Computed values

## Ir(111), with a quarter layer of O in fcc hollows (2×2), surface Ir atom (bonded to 9 Ir, and to N of the adsorbate; 1.1 Å below the adsorbate-free surface's top heavy atom) beside intact adsorbed NF3, coverage 0.98 per nm²
PBEsol ΔSCF on r2SCAN+rVV10 geometries results
remark: its lab check passed, but had no case like this; at best metastable, as a reacted form is lower
Fermi-referenced Ir 4f7/2 XPS binding energy calibrated to a single measured peak: 60.57 eV
Ir 4f7/2 chemical shift referenced to the substrate's own Ir 4f7/2 line: -0.24 eV